Calculated properties

When a neutral Y interstitial in YCuIn5 [P4/mmm] (28-atom cell) is calculated with HSE06, the density of electronic states g(E) within roughly 0.4 eV on either side of the Fermi level is 0.326 states/eV per atom. When Lu substituting for Sc in Sc2NO [R-3m] (1 in 26) is calculated with r2SCAN, the density of electronic states g(E) within roughly 0.4 eV on either side of the Fermi level is 0.258 states/eV per atom. When the point defect Sn_Al (8-fold site) in orthorhombic Al3 Pd5 [Pbam] (on 1 of 12 sublattice sites) is calculated with mBEEF, the density of electronic states g(E) within roughly 0.4 eV on either side of the Fermi level is 0.339 states/eV per atom. We ran PBEsol on Pb substituting for As in La4BiAs2 [P21/m] (1 in 8) and found that its density of electronic states g(E) within roughly 0.4 eV on either side of the Fermi level is 0.763 states/eV per atom.